Computed values

Q: What does r²SCAN give for strontium magnesium zinc germanide (SrMgZn2Ge2) (P-3m1)?
A: The optical reflectivity R at 450 nm is 59 %, the optical reflectivity R at 550 nm is 56 %, the optical reflectivity R at 633 nm is 52 % and the optical reflectivity R at 650 nm is 51 %.